First-principles data

PBEsol predicts that a BaTiO3/BaZrO3 superlattice (perovskite structure, (110) orientation) (1/1 stacking of cation planes, stress-free, space group P4mm, pseudocubic axes a ≤ b, single domain, 0 K, fixed strain) (remark: the same calculation in r2SCAN+rVV10 missed its lab check; the cell is polar, so this may be a frozen ferroelectric's response) has a k value normal to the layers between fields of ±1 MV/cm of 68.5, an out-of-plane ΔP at E = 1 MV/cm of 5.98 μC/cm² and a stored energy density U at 1 MV/cm along the stacking direction of 2.97 J/cm³.
PBEsol gives the 8-formula-unit SrZrO3 perovskite supercell with 1 Y substituted for Zr and 1 F for O (most favorable arrangement found, cell and ions relaxed, space group P1, pseudo-cubic axes with a ≤ b ≤ c, monodomain fixed-strain response at 0 K) (remark: not checked against measurements; the cell is polar, so this may be a frozen ferroelectric's response) a large-signal permittivity along a over ±1 MV/cm of 39.5, a P_ind at 1 MV/cm along the less polarizable of +a and −a of 3.40 μC/cm², an energy-storage density W at E = 1 MV/cm (E ∥ a, stiffer sense) of 1.69 J/cm³, a polarization change ΔP along a under 1 MV/cm applied in the dielectrically softer sense of 3.41 μC/cm² and a dielectric energy density under 1 MV/cm applied in the more polarizable sense along a of 1.70 J/cm³.
PBEsol predicts that Ga-doped SrZrO3 perovskite with 1 Ga on Zr sites and 1 interstitial hydrogen per 8 f.u. (most favorable arrangement found, cell and ions relaxed, space group P1, pseudo-cubic axes with a ≤ b ≤ c, monodomain fixed-strain response at 0 K) (remark: not checked against measurements; the cell is polar, so this may be a frozen ferroelectric's response) has a c-axis relative permittivity between −1 and +1 MV/cm of 39.4, a dielectric polarization induced by a c-axis bias of 1 MV/cm of the stiffer polarity of 3.40 μC/cm², an energy storage density at 1 MV/cm in the stiffer direction along the c axis of 1.69 J/cm³, a field-induced polarisation along c at 1 MV/cm, softer sense of 3.40 μC/cm² and a volumetric energy density stored on charging to 1 MV/cm along c with the softer bias polarity of 1.70 J/cm³.
r2SCAN+rVV10 with PBEsol's Born charges and ε∞ predicts that a (101) superlattice of rutile TiO2 and ZrO2 (1 and 3 cation planes in turn, stress-free, space group Pc, the ideal rutile cell's axes, single domain at 0 K and fixed strain) (remark: this method missed its lab check; the cell is polar, so this may be a frozen ferroelectric's response; undoped rutile TiO2 comes out much too soft) has a k value normal to the layers between fields of ±1 MV/cm of 42.7, a polarization response to 1 MV/cm along the superlattice normal, in the stiffer sense of 3.68 μC/cm², a stored energy density at 1 MV/cm, cross-plane, in the stiffer sense of 1.84 J/cm³, a field-induced polarization under 1 MV/cm applied normal to the layers, in the softer field sense of 3.70 μC/cm² and an energy storage density at E = 1 MV/cm perpendicular to the layers, softer sense of the field of 1.84 J/cm³.